First-principles data

Compound & Space group & System & Functional & Remark & Result \\
\hline
tetragonal scandium monocarbide & I4/mmm & - & r²SCAN & - & E$_f$ -0.2 eV atom⁻¹ \\
orthorhombic indium tungstate & - & - & HSE06 & - & calculated band gap E$_g$ 6.2 eV \\
cubic ordered InSb$_{0.25}$As$_{0.75}$ & P$\bar{4}$3m & C$_{\mathrm{i}}$ & the study of a defect (r2SCAN+rVV10, against HSE06's band edges) & - & defect formation enthalpy at mid-gap E$_F$ under the growth conditions most favourable to the defect 4.39 eV; interstitial E$_f$ at E$_F$ = E$_g$/2 (elemental chemical potential) 4.39 eV \\
orthorhombic La$_3$BiCu$_2$O$_8$(013) surface & Amm2 & - & r²SCAN & may be polar & surface energy γ 0.9 J/m2 \\
tetragonal Hg$_4$MnTe$_4$Se & I$\bar{4}$ & - & HSE06 & - & calculated band gap E$_g$ 0.6 eV \\
Zr4Pd2O & Fd-3m & - & PBEsol & - & shear elastic modulus 38 GPa; Young's modulus (Y) 107 GPa \\
Cu24Al7Ge & Imm2 & - & r²SCAN & - & mean atomic volume 12 Å3/atom \\
rhombohedral Hg$_3$In$_2$Se$_6$ & R3 & - & r2SCAN+rVV10 & - & hydrogenic donor ionization energy E$_D$ 3.7 meV; effective Bohr radius of a hydrogenic donor 114.8 Å; static dielectric constant for point-charge screening 17.0 \\
Ba3Sc2O5Te & P4/mmm & - & HSE06 & - & calculated band gap E$_g$ 2.7 eV \\
Y3Sc2Sb3 & P63/mcm & (10-10) surface & r2SCAN+rVV10 & - & work function φ 4.0 eV \\
triclinic Zr$_7$N$_8$ & P$\bar{1}$ & - & PBEsol & - & shear elastic modulus 155 GPa; Young's modulus (Y) 383 GPa \\
CaCu4Al2 & I4/mmm & - & r²SCAN & - & E$_f$ -0.2 eV atom⁻¹ \\
paramelaconite (Cu$_4$O$_3$) & - & (112) surface plane, slab: large & r²SCAN & - & E$_{ads}$(O) from r2SCAN 1.49 eV; *OH adsorption energy ΔE from r2SCAN -0.23 eV; E$_{ads}$(O) − E$_{ads}$(OH) (r²SCAN) 1.72 eV \\
rhombohedral ordered Hg$_{0.2}$Cd$_{0.8}$S(11$\bar{2}$6) surface & R3m & - & r²SCAN & perhaps lowered by a distortion & surface energy γ 0.6 J/m2 \\
tetragonal Ta$_4$Ir & I4/m & - & r²SCAN & - & B$_0$ 240 GPa \\
monoclinic Ca$_2$Ni$_3$O$_8$ & C2/m & - & r²SCAN & - & CB to CB+1 separation ΔE at the CBM k-point 0.38 eV; smallest energy separation to the next band among states near the valence band maximum 0.05 eV; m$_h$* along the lightest direction 3.59 mₑ; hole effective mass in the heaviest direction 17.11 mₑ; absolute VBM offset between spin channels 0.00 eV; separation ΔE between the top valence band and the next lower band at the hole band edge 0.13 eV \\